Calculated properties

MgHg3STe3 (space group Pmm2)
functional: r²SCAN
mass density: 6.737 g/cc
mean distance to the closest neighbouring atom: 2.692 Å
a-axis length: 4.495 Å
b: 9.019 Å
c lattice constant: 6.329 Å
mean distance d_avg of the 4 nearest atoms from the Mg site: 2.664 Å

Fe6InSi (space group R-3m)
functional: GGA-PBEsol
mass density: 8.414 g/cc
mean distance to the closest neighbouring atom: 2.370 Å
a-axis length: 4.040 Å
c lattice constant: 20.02 Å
mean distance d_avg of the 14 nearest atoms from the In site: 2.701 Å

Co2RuPd (space group P21/m)
functional: GGA-PBEsol
mass density: 10.94 g/cc
mean distance to the closest neighbouring atom: 2.486 Å
a-axis length: 4.511 Å
b: 2.610 Å
c lattice constant: 8.542 Å
β (conventional cell): 100.8 degrees

LiP₃O₈ (space group C2/m)
functional: r²SCAN
mass density: 2.844 g/cc
mean distance to the closest neighbouring atom: 1.558 Å
a-axis length: 7.545 Å
b: 4.861 Å
c lattice constant: 7.313 Å
β (conventional cell): 97.26 degrees